Simulation summary

crystal  symmetry  system  theory  remark  result
cluster of 4 bismuth atoms on the tungsten (110) surface with half a monolayer of oxygen ordered (2×1) in threefold hollow sites  -  lowest total energy among the structures sampled, no cluster-surface reaction  DFT (PBEsol)  the same calculation in r2SCAN+rVV10 missed its lab check; a larger cell may hold a lower, longer shape; the flat form isn't level  binding energy per atom relative to isolated adatoms (positive = bound) -0.26 eV; binding energy of one atom to the rest of the adsorbed cluster, relative to an isolated adatom (positive if bound) -0.96 eV; binding energy per atom relative to free atoms (positive = bound) 3.09 eV; energy required to break up into separate 2- and 2-atom clusters on the surface -0.93 eV
reaction SiH3CH3* → CH3* + SiH3* on Ni-terminated δ-Ni2Si(100) (axes b < a < c) precovered with 5.7 CO per nm²  -  cell cross-section 1.05 nm^2  harmonic transition-state theory on RPBE//rev-vdW-DF2  the layer rearranges into a higher form than its reference, and a lower one may exist; only an estimate, as no saddle converged  decadic logarithm of the forward rate coefficient in s⁻¹ at 200 °C -9.1; decadic logarithm of the forward rate coefficient in s⁻¹ at 300 °C -5.4; decadic logarithm of the forward rate coefficient in s⁻¹ at 400 °C -2.8; log10 of the site-normalized backward rate constant in s⁻¹ at unit coverages, 300 °C 0.3; base-10 logarithm of the reaction probability per incident gas molecule at 300 °C, if not blocked by the layer -18.4
an O vacancy near the interface of nitrided SiO2 on 4H-SiC(11-20)  -  3.4 Å into the amorphous SiO2 from interface 1, at a site bonded to 2 Si  hybrid DFT (HSE06)  one site in one model; shallow levels aren't counted  energetically favored charge state across the whole 4H-SiC bandgap 0.00 e
formation of cyclo[CH2CH2CH2CHCH]* and H* from cyclo[CH2CH2CH2CH2CH]* on the Rh(100) facet  -  -  harmonic transition-state theory on r2SCAN+rVV10//rev-vdW-DF2  the same calculation in rev-vdW-DF2 missed its lab check on barriers  decadic logarithm of the forward rate coefficient in s⁻¹ at 200 °C 11.7; decadic logarithm of the forward rate coefficient in s⁻¹ at 300 °C 11.8; decadic logarithm of the forward rate coefficient in s⁻¹ at 400 °C 11.9; log10 of the site-normalized backward rate constant in s⁻¹ at unit coverages, 300 °C 5.3
reaction Cu(P(CH3)3)(Cp)* → Cu(cyclo[CCHCHCHCH])(P(CH3)3)* + H* on Al-terminated θ-CuAl2(001) precovered with 6.0 C2H5 per nm²  -  cell cross-section 1.83 nm^2  optB88-vdW//rev-vdW-DF2  the same calculation in rev-vdW-DF2 missed its lab check on clean surfaces' barriers; the barrier may be too high, as the path starts above the reactants' lowest state; the surface itself rearranges; the layer rearranges into a higher form than its reference, and a lower one may exist; the search may have missed a lower arrangement of the layer  transition-state energy referenced to the vapor-phase reactant 2.28 eV
Ge(111), with one Cl on each top Ge atom, after adsorbing 6.4 Cl per nm²  -  reaction 1/2 Cl2(g) → Cl(surface), 1.25 nm² cell  RPBE//r2SCAN+rVV10  r2SCAN+rVV10 missed its lab check on metals; a rebuilt layer, which a real surface needn't reach  mean reaction energy between zero coverage and this coverage -0.92 eV; ΔE_r averaged over the coverage interval starting at 4.8 nm⁻² and ending at this coverage -1.15 eV
gas-phase proton-transfer reaction SnH3(CH3) + H2 → SnH4 + CH4  -  -  CCSD(T)//ωB97X-D3(BJ)  -  ΔH_r(T = 298 K) -30.3 kJ mol⁻¹
NbB2  P6/mmm  Cl trapped at a vacancy of B, Cl next to 1 B  DFT (r2SCAN)  not checked against measurements; the real crystal is probably full of vacancies, unlike this ideal one; the small cell strains the interstitial, raising its energy  interstitial Cl–vacancy binding energy without zero-point correction (positive = attractive) 3.36 eV; interstitial Cl–vacancy binding energy including zero-point energy (positive = attractive) 3.39 eV
wurtzite AlN  P63mc  Sc-on-Al substitution adjacent to a native N interstitial (Sc_Al–N_i), charge 0, spin 1/2, about Cs symmetry, nucleus: N with 4 Al at 1.87 to 1.91 Å, 3.01 Å from the atom with the most spin, mean of 2 alike  hybrid DFT (HSE06)  -  p contribution to the site's PAW-sphere spin magnetisation 0.007 electrons
trigonal Pt2Al3  P-3m1  freestanding (10-10) thin film (t = 1.17 nm), 10 atomic layers, Al-terminated on both sides, T = 300 K, transport along [0001]  PBEsol on rescaled r2SCAN geometries  not checked against measurements  ballistic conductance per width G/W at -0.2 eV relative to the Fermi level 3.21 G₀/nm; ballistic conductance per width G/W at -0.1 eV relative to the Fermi level 3.20 G₀/nm; ballistic conductance per width G/W at +0.1 eV relative to the Fermi level 3.51 G₀/nm; ballistic conductance per width G/W at +0.2 eV relative to the Fermi level 3.85 G₀/nm
polar orthorhombic (Pca21) Hf0.5Zr0.5O2 with Tm on 12.5% of the cation sites and compensating vacancies on 3.12% of the O sites  -  σ = 0, Hf14Zr14Tm4O62 SQS (one configuration), monodomain, direction 1 = longest axis, direction 3 = +P defined from the fluorite structure  DFT (r2SCAN)  not checked against measurements  piezoelectric tensor component e31 -0.17 C m⁻²; piezoelectric tensor component e32 -1.06 C m⁻²; piezoelectric tensor component e15 0.17 C m⁻²; piezoelectric tensor component e24 0.72 C m⁻²
the aqueous half-reaction [Cu(C4H5NO4)(H2O)2] + e⁻ ⇌ [Cu(C4H5NO4)(H2O)]⁻ + H2O  -  ligand, in any protonation state: L-aspartate  r2SCAN-D4/SMD//B3LYP-D4 with 12 explicit outer waters  the method's mean absolute error on like measurements is 0.30 V  E°_red (vs. SHE) -0.23 V